At the PBEsol + non-self-consistent spin-orbit coupling on rescaled r2SCAN geometries level, a free-standing 1.09 nm thick (110) film of Ir (space group Fm-3m) (8 atomic layers, with 9.5 Cl atoms/nm² adsorbed in an ordered layer on the top face, 300 K, current along [001]) (remark: not checked against measurements; functionals differ widely on its moments; the adsorbed atoms are so close that they probably repel and overlap; for the clean film: a lower magnetic state may have been missed) shows a ballistic conductance normalized to the clean-film value in the same crystallographic direction of 0.933. At the RPBE//rev-vdW-DF2 level, CH3CH2CH3 adsorbed on the Al/Ni-terminated NiAl(110) surface (remark: the same calculation in rev-vdW-DF2 missed its lab check) shows an adsorption energy E_ads (negative = bound) of 0.16 eV and a formation energy (reference species: CH4(g), H2(g)) of 1.76 eV.